{"formula": "Pca2_1 HfO2 (111) slab in vacuum (8 cation layers)", "case": "polar axis c, with 4 × (O replaced by 2 F) on each face per 45 Å² cell", "xc": "r2SCAN+rVV10", "remark": "not checked against measurements; includes the effect of the field from its faces' net charge", "excess stress per surface in the direction of the 7.11 Å cell edge (positive values tensile) [N/m]": -1.15, "excess stress per surface transverse to the 7.11 Å cell edge (positive values tensile) [N/m]": -0.04, "absolute in-plane excess shear stress per surface parallel to the 7.11 Å cell edge [N/m]": 0.20}